First-principles data

r²SCAN run on monoclinic As₃Sc₆SeTe₂ (space group C2/m) finished: average volume per atom = 22.2 Å^3/atom
rev-vdW-DF2 run on trigonal B₃N₂Sb (space group P3m1) finished: average volume per atom = 10.3 Å^3/atom
GGA-PBEsol run on monoclinic BiNa₂Se₄Y (space group P2/m), with the lattice vectors of Na₂AcBiSe₄ finished: min. optical phonon freq. at Γ (imag. as negative) = 44.15 cm-1
r2SCAN+rVV10 run on orthorhombic Cr₃Fe₃Ir₂N₂ (space group Fmmm) (remark: doubtful: the run may have ended in a false, metastable or unconverged electronic or spin state) finished: net spin moment = 1.73 Bohr magnetons per atom
PET-MAD-S 1.6 (machine-learned potential) run on Mg7CdO8 (space group Pmmm) finished: average volume per atom = 9.8 Å^3/atom
HSE06+D3 run on rhombohedral ClFILa (space group R3m), biaxial ε_∥ = +1.5%, (0001) plane (remark: without LO-TO splitting) finished: highest-frequency Γ mode without LO–TO splitting = 274 cm-1
r2SCAN+rVV10 run on Y2Au2Ga (space group Cmmm) finished: average volume per atom = 21.9 Å^3/atom
GGA-PBEsol run on orthorhombic AuSb₂ (gold diantimonide) (space group Pnnm), with the lattice vectors of PdSb₂ finished: DOS within ~0.2 eV of E_F = 0.451 states/eV per atom
rVV10 run on monoclinic Br₂ClI (space group C2/m), biaxial ε_∥ = +1.5%, (001) plane (remark: doubtful: it relaxed to a cell whose proportions differ from the given one's by over 8%) finished: strain energy E_s = 0.798 meV per atom, mean in-plane stress (negative in compression) = 0.266 GPa
PBE0@PBE run on tetragonal HgMgS₂ (space group P4̄m2), P = 4 GPa finished: computed E_gap = 3.00 eV
PET-OMAD-S (machine-learned potential) run on hexagonal BeRbSb (space group P6̄m2) finished: min. optical phonon freq. at Γ (imag. as negative) = 70.94 cm-1, mean phonon thermal conductivity κ_ph at a temperature of 300 K = 3.981 W/(m K), κ_L (⊥ c, 300 K) = 5.366 W/(m K), phonon thermal conductivity along the c-axis at 300 K = 1.212 W/(m K), κ_l,avg (300 K, no isotope scattering) = 4.008 W/(m K)
DFT-LDA run on orthorhombic Al₃As₄Ga₅Sb₄ (space group Amm2) (remark: doubtful: the gap is so narrow that the bands may be crossed or inverted) finished: computed direct gap E_g,dir = 0.111 eV
PET-MAD-S 1.6 (machine-learned potential) run on Mg2LiInSe4 (space group Cm) finished: min. optical phonon freq. at Γ (imag. as negative) = 51.59 cm-1
GGA-PBEsol run on cubic CuMgPdY (space group F4̄3m) finished: DOS within ~0.2 eV of E_F = 0.616 states/eV per atom, average Fermi velocity = 5.938 10⁵ m/s, polycrystalline shear modulus in the Voigt-Reuss-Hill approximation = 23.40 GPa, aggregate Young's modulus Y (VRH) = 64.45 GPa, elastic tensor component C11 = 119.9 GPa, elastic tensor component C12 = 71.28 GPa
r²SCAN run on tetragonal ClF₄Li (space group I4̄) finished: a-axis length = 6.088 Å, lattice constant c = 4.665 Å, mass density = 2.274 g/cm³, mean nearest-neighbour distance = 1.825 Å, average distance d_avg from Cl to the 4 nearest atoms = 1.814 Å
SOGGA run on Ca2VO4 (space group Fd-3m) finished: average volume per atom = 13.0 Å^3/atom
PBEsol+DMFT run on tetragonal NiPd₄ (space group I4/mmm), +2% uniaxial deformation along [110] finished: largest long-lived d-shell local moment in the paramagnetic state = 0.671 Bohr magnetons, largest instantaneous d-shell magnetic moment = 1.073 Bohr magnetons, effective mass enhancement = 1.609
r2SCAN+D3(BJ)-ATM run on Zr3TaV4Ge4 (space group I4mm) finished: formation energy from the elements = -0.69 eV atom⁻¹
GGA-PBEsol run on rhombohedral AlB₄N₅ (space group R3m), biaxial ε_∥ = +0.5%, (0001) plane finished: strain energy E_s = 0.758 meV per atom, mean in-plane stress (negative in compression) = 3.974 GPa
MVS run on rhombohedral ScAlO₃ (scandium orthoaluminate) (space group R3c) (remark: doubtful) finished: electron effective mass = 2.81 m_0
PBEsol+D3 run on trigonal Cl₆PbRbSb (space group P312), P = 1.5 GPa finished: average volume per atom = 30.4 Å^3/atom
GGA-PBEsol run on triclinic AlInS₂ (space group P1̄) finished: formation energy from the elements = -0.81 eV atom⁻¹
PET-OMat-S (machine-learned potential) run on rhombohedral AsB₄P₂Sb (space group R3m) (remark: without LO-TO splitting) finished: highest-frequency Γ mode without LO–TO splitting = 770 cm-1
GGA-PBEsol run on CdHgZn2Se4 (space group I-4) finished: average volume per atom = 25.2 Å^3/atom
DFT-LDA run on orthorhombic InLaOTe₂ (space group Aem2) finished: computed E_gap = 0.18 eV
GGA-PBEsol run on trigonal Al₂LaScSi₂ (space group P3̄m1) finished: formation energy from the elements = -0.58 eV atom⁻¹
mBEEF run on trigonal BaMg₆N₆Sr₂ (space group P3̄1m) finished: average volume per atom = 14.8 Å^3/atom
GGA-PBEsol run on tetragonal RuTa₃W₂ (space group P4/mmm) finished: DOS within ~0.2 eV of E_F = 0.530 states/eV per atom, polycrystalline shear modulus in the Voigt-Reuss-Hill approximation = 99.88 GPa, aggregate Young's modulus Y (VRH) = 266.6 GPa, elastic tensor component C11 = 415.9 GPa, elastic tensor component C12 = 217.6 GPa, elastic tensor component C13 = 178.4 GPa
r2SCAN+rVV10 run on rhombohedral Pb₅S₂Se₂Te (space group R3m) (remark: doubtful) finished: harmonic mean of the directional hole effective masses = 0.135 m_0
r²SCAN run on tetragonal La₂PSb (space group P4/mmm) (remark: without LO-TO splitting) finished: highest-frequency Γ mode without LO–TO splitting = 161 cm-1
GGA-PBEsol run on alpha-MgH2 (space group P42/mnm), at 3 GPa (remark: without LO-TO splitting) finished: highest-frequency Γ mode without LO–TO splitting = 1566 cm-1
DFT-LDA run on orthorhombic STe₃Zn₄ (space group Amm2) finished: formation energy from the elements = -0.46 eV atom⁻¹